Calculated properties

Calculations on intermetallic ZrPdZn<sub>2</sub> [Pmmn] with r2SCAN yield a Fermi-level density of states of 0.27 per eV per atom.

With r2SCAN+rVV10, we obtain for C<sub>20</sub>H<sub>22</sub>Ag<sub>2</sub>F<sub>12</sub>O<sub>4</sub>S<sub>4</sub> [P-1] a C<sub>45</sub> of 0.3 GPa, a C<sub>46</sub> of -0.1 GPa and a C<sub>56</sub> of 0.3 GPa.

With r2SCAN+rVV10, we obtain for AgZn2Cl5 [Cmcm] a m<sub>h</sub>* along a of 8.4 m_0, a hole effective mass along [010] of 8.6 m_0 and a m<sub>h</sub>* along c of 15 m_0.

With r2SCAN, we obtain for YScMgAg [F-43m] a reflectivity at 450 nm of 46 %, a reflectivity at 550 nm of 39 %, a reflectivity at 633 nm of 42 % and a reflectivity at 650 nm of 44 %.